DFT results

r2SCAN gives NiPd2O4 (space group Cmmm) (remark: doubtful: the cell and its end members may not have kept one structure) an energy of mixing from Ni3O4 and Pd3O4 in the Cmmm structure of -43.82 meV/atom. HSE06 predicts that Ni2PdO4 (nickel palladium oxide) (space group Cmmm) (remark: not the ground state; doubtful: the cell and its end members may not have kept one structure) has an energy of mixing from Ni3O4 and Pd3O4 in the Cmmm structure of -544.3 meV/atom.